{"compound": "amorphous In-Ga-Zn-O (In:Ga:Zn = 1:3:2)", "system": "O atom (bonded to 1 In, 1 Ga and 1 Zn; 3.51 Å from the defect) at interstitial H (charge +1; as a hydroxyl; nearest metals Ga at 2.5 Å, Ga at 2.6 Å, In at 2.9 Å, In at 3.3 Å and Zn at 3.5 Å)", "method": "r²SCAN", "remark": "such values missed their lab check; a learned potential made the glass", "C_Q(¹⁷O) [MHz]": 4.64, "quadrupolar asymmetry": 0.63}
{"compound": "In2O3 in the amorphous state", "system": "O atom (bonded to 3 In; 2.52 Å from the defect) at an O vacancy holding one H (charge +1; as H on metal; the missing O was bonded to 4 In; nearest metals In at 1.8 Å, In at 2.6 Å, In at 2.6 Å, In at 3.6 Å and In at 3.6 Å)", "method": "HSE06 on r2SCAN geometries", "remark": "such values missed their lab check; a learned potential made the glass; includes a lasting rearrangement of the glass", "C_Q(¹⁷O) [MHz]": 3.61}
{"compound": "amorphous InGaZnO4", "system": "O atom (neighbours Ga at 1.94 Å (which has 3 O), Zn at 1.94 Å (5 O), In at 2.18 Å (6 O), In at 2.20 Å (6 O); 3.75 Å from the defect) at an O vacancy holding one H (charge -1; as H on metal; the missing O was bonded to 1 In, 2 Ga and 1 Zn; nearest metals Ga at 2.0 Å, Zn at 2.0 Å, Ga at 2.2 Å, In at 2.4 Å and Zn at 3.3 Å)", "method": "LAK on r2SCAN geometries", "remark": "such values missed their lab check; a learned potential made the glass; it may ionize in a larger cell; metals trap two of the electrons, and in HSE06 such forms are almost never as stable as charge +1", "C_Q(¹⁷O) [MHz]": -2.28, "quadrupolar asymmetry": 0.58}
{"compound": "amorphous indium gallium oxide with an atomic In:Ga ratio of 3:1", "system": "O atom (bonded to 2 In and 1 Ga; 2.79 Å from the defect) at an O vacancy holding two H (charge 0; as two H on metals; the missing O was bonded to 1 In and 2 Ga; nearest metals Ga at 1.8 Å, In at 2.2 Å, Ga at 2.5 Å, Ga at 2.9 Å and Ga at 3.5 Å)", "method": "r²SCAN", "remark": "such values missed their lab check; a learned potential made the glass", "C_Q(¹⁷O) [MHz]": 2.74, "quadrupolar asymmetry": 0.27}